{"compound": "MoPt₇", "space_group": "I4/mmm", "method": "optB88-vdW", "D(E) averaged from about 0.4 eV below to about 0.4 eV above EF [states/eV per atom]": 1.137}
{"compound": "Ba₇SrPd₂Au₆", "space_group": "Fmm2", "method": "PBEsol", "D(E) averaged from about 0.4 eV below to about 0.4 eV above EF [states/eV per atom]": 0.625, "energy of mixing ΔE_mix (reference states: Sr₄PdAu₃ and Ba₄PdAu₃, both in space group Pmm2) [meV/atom]": 2.502}
{"compound": "V₄In₂CN", "space_group": "P-3m1", "system": "point defect O(N), 1 in 4", "method": "HSE06", "remark": "doubtful: the cells may differ in a second way, such as a distortion that only some of them made, so their differences needn't come from the stated change", "D(E) averaged from about 0.4 eV below to about 0.4 eV above EF [states/eV per atom]": 0.430}
{"compound": "Y8Pt3PSe4", "space_group": "R-3m", "method": "HISS", "D(E) averaged from about 0.4 eV below to about 0.4 eV above EF [states/eV per atom]": 0.515}
{"compound": "delta-Pd2Al3", "space_group": "P-3m1", "system": "Zn substituting for Pd, 1 in 18", "method": "r2SCAN+SOC", "D(E) averaged from about 0.4 eV below to about 0.4 eV above EF [states/eV per atom]": 0.215}
{"compound": "Hf₄Bi₂AsP", "space_group": "P-3m1", "system": "point defect Hfᵢ (q = 0), 32-atom cell", "method": "PBEsol", "D(E) averaged from about 0.4 eV below to about 0.4 eV above EF [states/eV per atom]": 0.378}
{"compound": "TiSnTaSe₆", "space_group": "P3m1", "system": "point defect In(Sn), 1 in 4", "method": "rVV10", "D(E) averaged from about 0.4 eV below to about 0.4 eV above EF [states/eV per atom]": 0.450}
{"compound": "MgRhSi₂", "space_group": "Cmcm", "method": "r2SCAN+SOC", "D(E) averaged from about 0.4 eV below to about 0.4 eV above EF [states/eV per atom]": 0.252}